Calculated properties

Ge3N4, (0001) surface slab, film thickness ~8 Å
functional: HSEsol
ionization potential: 6.82 eV

InGa4As5(100) surface (space group I-4m2), film thickness 8.1 Å
functional: vdW-DF3-opt1
ionization potential: 5.08 eV

Cs2SnCl2At2 (space group I4/mmm), (100) surface, 13.9 Å film
functional: HSE06 hybrid DFT
ionization potential: 5.09 eV

CaAuBiSe3(010) surface (space group P21/m), film thickness 4.0 Å
functional: HSEsol
ionization potential: 5.84 eV

Ga3AlPSb3(11-20) surface (space group P3m1), film thickness 4.2 Å
functional: DFT-LDA
ionization potential: 5.33 eV

MnTeMoO6, neutral missing Mo atom in a sheet, 36-atom supercell
functional: r2SCAN meta-GGA
remark: doubtful
ionization potential: 5.90 eV

MgCd4Se2Te3(11-20) surface (space group R3m), film thickness 4.5 Å
functional: BEEF-vdW
ionization potential: 5.85 eV

In4GaAs2Sb3 (space group Imm2), (100) surface, 8.9 Å film
functional: rVV10
ionization potential: 4.68 eV

BiInSe3 (space group Pnma), (100) surface, 4.9 Å film
functional: HSE06 hybrid DFT
ionization potential: 5.98 eV

SrMgSn(001) surface (space group Pnma), film thickness 4.4 Å
functional: r2SCAN meta-GGA
ionization potential: 2.71 eV

CaMgGe(100) surface (space group Pnma), film thickness 14.8 Å
functional: r²SCAN+rVV10
ionization potential: 2.15 eV

Cd2Hg2STe3(11-20) surface (space group R3m), film thickness 9.0 Å
functional: DFT (PBEsol)
ionization potential: 5.22 eV

FeRhS4 (space group P21/c), (010) surface, 11.0 Å film
functional: r²SCAN+rVV10
ionization potential: 5.00 eV

YSeF(101) surface (space group P4/nmm), film thickness 10.1 Å
functional: HSE06 hybrid DFT
ionization potential: 4.83 eV

WMoS2Te2, As replacing S (next to 1 Mo and 2 W) in a sheet, 1 of 12 replaced
functional: HISS
remark: doubtful: the run may have ended in a false, metastable or unconverged electronic or spin state
ionization potential: 4.92 eV

PbBiO2F(001) surface (space group P21/m), film thickness 14.4 Å
functional: r²SCAN+rVV10
ionization potential: 5.04 eV